formula; symmetry; case; theory; remark; result
single rhenium atom on free-standing monolayer 1H-MoS2 with O in place of both S atoms of one column; -; -; rev-vdW-DF2 on r2SCAN+rVV10 geometries; the same calculation in r2SCAN+rVV10 missed its lab check; "binding energy (at its deepest site, against the free atom, positive if bound) 3.64 eV; energy relative to the free atom (at the transition state for passing through) -0.50 eV; energy relative to an adatom on the pristine sheet (at its deepest site) -1.77 eV; energy relative to an adatom on the pristine sheet (at the transition state for passing through) 1.36 eV"
amorphous Si2N2O with 1.7 NH2, 3.4 OH and 3.4 NH per nm²; -; etch step (*NH)2(*O)Si(OH) + HCl(g) → (*NH)2SiCl(OH) + *OH (HCl breaking the Si-O back bond), at the Si that starts bonded to O at 1.62, O at 1.66, N at 1.70 and N at 1.73 Å, whose 1.66 Å bond breaks, 1.18 nm² cell; r2SCAN+rVV10; "not checked against measurements; one patch of a glass that a learned potential made; one site of one small amorphous model; the surface is metastable, as it has a lower form"; reaction energy (from the separated reactants to the product, at the best site found) -0.36 eV
a free-standing (110) film of 8 cation layers cut from monoclinic (P21/c) Hf0.5Zr0.5O2; -; Hf and Zr in alternate planes, with 3 HCl taken up on each face per 38 Å² cell; r2SCAN+rVV10; "not checked against measurements; sensitive to the arrangement of H"; "effective coordination number in cation layer 7 (counted from the face with the higher vacuum level) 6.7; effective coordination number in cation layer 8 (counted from the face with the higher vacuum level) 6.5"
the reaction AlHCl2* → AlCl2* + H* on Co(0001); -; -; harmonic transition-state theory on r2SCAN+rVV10//rev-vdW-DF2; "the same calculation in rev-vdW-DF2 missed its lab check on barriers; a bond is so stretched that an adsorbate may be little more than its pieces; no saddle, as the path falls straight to the products"; "log10 of the forward rate constant in s⁻¹ (200 °C) 12.4; log10 of the forward rate constant in s⁻¹ (300 °C) 12.3; log10 of the forward rate constant in s⁻¹ (400 °C) 12.2"
the aqueous conversion of [Cd(C2H4NO2)(OH)(H2O)4] (octahedral, singlet, ligand bound by 1 amine N) to [Cd(C2H4NO2)(OH)(H2O)] (tetrahedral, singlet, ligand bound by 1 amine N and 1 carboxyl O); -; "balanced by liquid water; ligand, in any protonation state: glycinate"; r2SCAN-D4/SMD//B3LYP-D4 with no outer waters; not checked against measurements; standard Gibbs energy change at 25 °C -17.5 kJ/mol
amorphous InGaZnO4; -; one Kr atom; rev-vdW-DF2 on r2SCAN+rVV10 geometries; "not checked against measurements; a learned potential made the glass; in some cells a lower path may be missing, or the gas only turns or shifts at the saddle, or one of the path's saddles is unconfirmed, so the barrier may be too low, or the energy may include a settling of the glass"; barrier to diffusion (highest point of the easiest path through the glass, relative to the lowest site, median over 5 cells) 2.76 eV
•C≡C3 dangling-bond defect centered on a top-layer Si site near the SiO2/4H-SiC{0001} interface (model 4); -; 0.9 Å into the 4H-SiC from interface 1, the Si face, (0001), of 4H-SiC against SiO2, total charge 0, reaction: C-Cl + H2O → C-OH + HCl; HISS + transition-state theory with a kT/h prefactor; "one path at one site in one model; the bonds that change differ from those named; not checked against measurements"; "log10 of the zero-point-corrected forward rate per second (at 125 °C) -20.1; log10 of the zero-point-corrected forward rate per second (at 400 °C) -6.4; log10 of the zero-point-corrected reverse rate per second (at 125 °C) -17.3; log10 of the zero-point-corrected reverse rate per second (at 400 °C) -4.8"
chlorine transfer to the surface (SiHCl3* → SiHCl2* + Cl*) on Si-terminated C54-TiSi2(111) with an initial I adatom density of 5.9 nm⁻²; -; 1.36 nm² of surface per periodic cell; rev-vdW-DF2; "not checked against measurements; the surface itself rearranges; an adsorbed state may be short-lived; the layer has a lower arrangement that the search missed"; reaction energy (each species adsorbed separately) 0.16 eV
the first transition state in the aqueous cleavage of the Ti-O bond of Ti(OSiH3)2(OH)-OSiH3 (a cluster model of a silicate of Ti) by HF with H3O⁺; -; "3 further explicit waters, etchant at 1 mol/L, its parts already together, a path on which the metal first binds the new group; at this point: Ti-F forms and H transfer"; B3LYP-D4/C-PCM; -; "Ti-O distance (bond to the leaving group) 1.818 Å; magnitude of the imaginary frequency 183 cm-1; Ti-F distance (forming bond) 2.519 Å; angle between the forming bond and the bond to the leaving group 78 degrees"
a-InGaZnO (In:Ga:Zn = 10:1:1); -; "In atom (with a share of the trapped electrons; neighbours O at 2.18, 2.19 and 2.29 Å; H at 1.86 Å; nearest metal Ga at 2.76 Å; 1.4 Å from the defect) at an O vacancy with one H 2.5 Å away (charge -1; as H on metal; the missing O was bonded to 2 In and 1 Ga; the metals nearest to the vacant site are In at 1.4 Å, Ga at 1.6 Å, In at 2.2 Å, In at 3.2 Å and In at 3.5 Å)"; r2SCAN meta-GGA; "not checked against measurements; a learned potential made the glass; metals trap two of the electrons, and in HSE06 such forms are almost never as stable as charge +1; without the cell's charged background, about 0.2 eV higher per unit of positive charge; with the core hole its sign may differ"; "initial-state In 1s binding-energy shift (relative to its element's mean in the defect-free film) 0.73 eV; initial-state In 1s binding-energy shift (relative to the same atom without the defect) 0.85 eV"
wurtzite GaN; P63mc; Mn on Ga's site next to interstitial H, charge 0, spin 5/2, about C3v symmetry, nucleus: H with 1 N at 1.01 Å and 1 Mn at 1.90 Å, part of the defect, 1.9 Å from the atom with the most spin; DD-PBE0 on HSE06 geometries; -; "isotropic ¹H hyperfine coupling a -5.22 MHz; axial ¹H hyperfine coupling b (A∥ = a + 2b) 12.7 MHz; net spin on the atom (in its Voronoi cell) 0.119 electrons"
a-InGaZnO (In:Ga:Zn = 3:1:1); -; O atom (bonded to 1 In and 2 Ga at 1.82 to 2.25 Å), defect-free, melt-quenched sample 7; r2SCAN meta-GGA; "such values missed their lab check; a learned potential made the glass"; "quadrupole coupling C_Q of ¹⁷O 3.94 MHz; field-gradient asymmetry η 0.63"
gas-phase ligand exchange Ir(hfac)(CO)2 + BH3 → IrH(CO)2 + BH2OC(CF3)(CHC(CF3)(O)); -; hfac: hexafluoroacetylacetonate; transition-state theory with Eckart tunneling on r2SCAN-D4//ωB97X-D3(BJ); "not checked against measurements; overstated, as the saddle lies below the reactants"; "log10 of the rate constant in cm³ molecule⁻¹ s⁻¹ (100 °C, high-pressure limit) -13.8; log10 of the rate constant in cm³ molecule⁻¹ s⁻¹ (200 °C, high-pressure limit) -13.7; log10 of the rate constant in cm³ molecule⁻¹ s⁻¹ (300 °C, high-pressure limit) -13.6; log10 of the rate constant in cm³ molecule⁻¹ s⁻¹ (400 °C, high-pressure limit) -13.5"
amorphous In-Ga-Zn oxide (In:Ga:Zn = 2:3:1); -; "O atom (bonded to 2 Ga and 2 Zn; 3.89 Å from the defect) at an O vacancy holding one H (charge +1; as H on metal; the missing O was bonded to 2 In and 2 Ga; nearest metals Ga at 1.9 Å, Ga at 2.4 Å, In at 2.4 Å, In at 2.8 Å and In at 3.4 Å)"; LAK on r2SCAN geometries; "such values missed their lab check; a learned potential made the glass"; quadrupole coupling C_Q of ¹⁷O 3.54 MHz
clean (-111) surface of monoclinic ZrO2; -; ordered monolayer of the carboxylic acid C8H8O2 (R-COOH → RCOO* + H*, R = benzyl, H* on a surface anion), coverage 4.51 molecules nm⁻², 2 per surface cell; rev-vdW-DF2; "this kind of calculation missed its lab check; such tilts were far too large"; mean tilt of the tails from the surface normal 30.5 degrees
alpha-quartz silicon dioxide; -; fluorine-hafnium pair (F_O–Hf_Si), energetically preferred configuration in each charge state; r2SCAN meta-GGA; not checked against measurements; "lowest principal value of the elastic dipole (positive if it expands the crystal) (charge -1, Fermi level at the valence band top) 2.3 eV; middle principal value of the elastic dipole (positive if it expands the crystal) (charge -1, Fermi level at the valence band top) 5.2 eV; highest principal value of the elastic dipole (positive if it expands the crystal) (charge -1, Fermi level at the valence band top) 13.7 eV"